Calculated properties

Compound	Space group	System	Functional	Remark	Energy of formation [eV per atom]
Zn₂PtO₄	Imma, No. 74	ordered Imma structure with 46% unlike-atom pairs	LDA	-	-1.1
Nb₄Ti₄Ru₄Al₃Ga	P-43m, No. 215	-	optB88-vdW	doubtful: it includes the strain energy of another functional's geometry	-0.3
CaIr₂In₉	P6/mmm, No. 191	-	r2SCAN	-	-0.3
Sn₇Ge₄Pb	P3m1, No. 156	-	PBEsol	-	0.1
Sn₄C₃O	R-3m, No. 166	-	r2SCAN	-	0.7
Mg₂Pt₄AlGa₃	C2/c, No. 15	-	PBEsol	-	-0.7
Ag2HgGeS2Se2	Fmm2	-	WC	doubtful: it includes the strain energy of another functional's geometry	-0.2
Ag₂ZnSiO₄	I-4, No. 82	-	AM05	-	-1.4
AlGa₃P₂As₂	Cm, No. 8	-	r2SCAN+D3(BJ)	doubtful: it includes the strain energy of another functional's geometry	-0.5
WRu₃NiSi₅	P4mm, No. 99	-	PBEsol	-	-0.5
Zn3SnSe2Te2	R3m	-	PBEsol	-	-0.3
Na2NbVS4	P-6m2	-	PBEsol	-	-1.2
HfZr4Se5Te5	P3m1	-	r2SCAN+rVV10	-	-1.3
Cs₂BaCd₂S₄	C2/m, No. 12	-	r2SCAN	-	-1.4
Pd₅ZnBi	P4/mmm, No. 123	-	r2SCAN	-	-0.3
Ba₃GaO₄F	I4/mcm, No. 140	-	PBEsol	-	-2.8
Mo₅Ni₂	C2/m, No. 12	-	PBEsol	-	0.2
Cr₅Al₂CN₂	R-3m, No. 166	-	r2SCAN	not the ground state	-0.4
Ir₄MgZnHf₂	I4/mmm, No. 139	-	MS1	-	-0.7
ScNiLiAl	F-43m	-	BEEF-vdW	-	-0.4
BaPbHgO₂I₂	Cm, No. 8	-	TPSS	doubtful: it includes the strain energy of another functional's geometry	-1.4
CsKTl2Se4	I4	-	r2SCAN	-	-0.8
Ta₂Co₆B	Fm-3m, No. 225	FM	MS-B86bl	-	-0.3
AgSbSe	Pnma, No. 62	-	LAK	doubtful: it includes the strain energy of another functional's geometry	-0.2